Calculated properties

Crystal; Symmetry; Functional; Calculated DD-RSH-CAM minimum direct gap minus fundamental gap [eV]
ScSbSe3; Pnma; DD-RSH-CAM with spin-orbit coupling; 0.07